amorphous SiO2 with 4.1 OH per nm², inhibitor layer of 1,2,4-triazole (bound by triazole + OH* → C2H2N3* + H2O), 1.45 nm² cell, 0.7 molecules per nm²
functional: r2SCAN+rVV10
remark: one patch of a glass that a learned potential made; the slab has a lower form; this layer may not form
highest occupied level of the slab (relative to vacuum): -8.13 eV
lowest unoccupied level of the slab (relative to vacuum): -2.34 eV

Al(CH3)2F/Mo(321)
functional: rev-vdW-DF2
shortest bond from adsorbate Al to surface Mo: 2.70 Å
shortest bond from adsorbate C to surface Mo: 2.29 Å
shortest bond from adsorbate F to surface Mo: 2.22 Å
longest Al-C bond length within the adsorbate: 2.21 Å
Al-F bond length within the adsorbate: 1.84 Å